Compound & System & Method & Remark & Result \\
\hline
W diffusion along the Σ3 (110) twist grain boundary in bcc Mo & - & DFT-PBEsol & the same calculation in r2SCAN missed its lab check & relative energy of substitutional W, referenced to the most stable W state there 0.00 eV; energy difference between the substitutional W–vacancy pair on Mo sites and the most stable state of W there 2.70 eV \\
Mg-doped polar orthorhombic Hf0.5Zr0.5O2 (Pca2₁) with Mg on 6.25% of cation sites and charge-compensating vacancies on 3.12% of O sites & epitaxially strained to the (001) plane of the polar phase at +2% biaxial strain, in its own lowest-energy orientation, single Hf15Zr15Mg2O62 SQS & DFT (LDA) & not checked against measurements & relative energy with respect to the ferroelectric Pca2_1 film -13.5 meV per formula unit \\
Hf(NEtMe)4 adsorbed on bare MgO(100) & adsorbed without dissociation, 0.71/nm² & ωB97M-V//r2SCAN+rVV10 & not checked against measurements & adsorption energy E_ads (negative = exothermic) -1.95 eV \\
a 4-atom Au cluster on α-cristobalite SiO2(101) with 2.4 OSiMe3 and 2.4 OH per nm² & lowest flat-lying form & r2SCAN+rVV10 & may include a change of the surface itself; an atom lies within the surface; the flat form isn't level & shortest Au-Au internuclear distance in the cluster 2.52 Å; min. distance to a surface hydrogen atom 2.03 Å; cluster net charge from Bader analysis -0.08 e; Hirshfeld-partitioned net spin moment on the supported cluster 0.0 μ_B; adhesion energy of the cluster to the support, without cluster relaxation energy (positive = attractive) 2.27 eV \\
amorphous gallium-zinc oxide (1:1 Ga:Zn) & Zn atom (neighbours O at 1.95, 1.99 and 2.04 Å; H at 1.64 Å; nearest metal Zn at 2.84 Å; 1.64 Å from the defect) at interstitial H (charge -1; as H on metal; nearest metals Zn at 1.6 Å, Ga at 1.8 Å, Zn at 2.4 Å, Ga at 3.0 Å and Zn at 3.1 Å) & HSE06 on r2SCAN geometries & such values missed their lab check; a learned potential made the glass; usually not the lowest form at this charge & ⁶⁷Zn C_Q 17.3 MHz; η (EFG) 0.30 \\
gaseous GaEt2 & name: diethylgallium & binary-encounter-Bethe (BEB) theory on G0W0 levels//ωB97X-D3(BJ) & this method missed its lab check & maximum of the total ionization cross section σ_ion(E) for electron collisions 16.1 Å² \\
monoclinic ZrO2 & O vacancy adjacent to a Si-on-Zr substitution, charge -1, spin 1/2, on the O site with 3 Zr at a mean 2.09 Å, about C1 symmetry, nucleus: O with 1 Si at 1.69 Å and 2 Zr at 2.10 to 2.22 Å, 1.69 Å from the atom with the most spin & r2SCAN on HSE06 geometries & - & eQV_zz/h at the ¹⁷O nucleus -2.85 MHz; Voronoi spin population of the atom 0.038 electrons \\
reaction Ir(C2H4)2(acac)* → Ir(C2H4)2* + acac* on Ir(211) precovered with 7.7 CO per nm² & 1.82 nm² cell, acac: acetylacetonate & RPBE//rev-vdW-DF2 & the barrier may be too high, as the path starts above the reactants' lowest state; DFT didn't follow the whole path & transition-state level on the energy profile, with the gas-phase reactant as zero 3.80 eV \\
bixbyite In2O3 & N interstitial, M_tot = 2 μ_B at q = +1, M_tot = 1 μ_B at q = 0 & HISS + one-dimensional multiphonon theory with HSE06 coupling & the host also self-traps holes; such values missed their lab check badly, and real capture can be far faster & σp (direct multiphonon, 300 K, q = 0) 6.4e-21 cm² \\
interstitially incorporated Ge in amorphous Ru80P20 & largest interstitial voids as initial sites, relaxed, arithmetic mean over sites & DFT (r2SCAN) & a learned potential made the glass & Bader partial charge of germanium at rest, not at the saddle point 0.34 e; Bader volume of Ge at its equilibrium site 12.0 Å3; Ge magmom, relaxed site 0 μ_B; distance from Ge to its nearest neighbor at rest 2.38 Å \\
Si(100)-(2×1), with one Cl on each dimer atom & etch step (*Si)2(*SiCl)SiCl + Cl2(g) → (*Si)2SiCl2 + *SiCl2 (Cl2 breaking the Si-Si dimer bond; biaxially strained by -2%), 1.14 nm² cell & HSE06-D3(BJ)//r2SCAN+rVV10 & not checked against measurements & pre-reaction adsorption energy (negative = favorable) -0.20 eV; reaction energy from separated reactants to product -1.20 eV \\
amorphous indium-gallium oxide (1:2 In:Ga) & O atom (bonded to 2 In and 1 Ga; 3.12 Å from the defect) at interstitial H (charge -1; as a hydroxyl; nearest metals Ga at 2.3 Å, Ga at 2.5 Å, Ga at 2.5 Å, Ga at 2.6 Å and In at 3.0 Å) & LAK on r2SCAN geometries & such values missed their lab check; a learned potential made the glass; metals trap two of the electrons, and in HSE06 such forms are almost never as stable as charge +1; includes a lasting rearrangement of the glass & ¹⁷O C_Q 3.65 MHz \\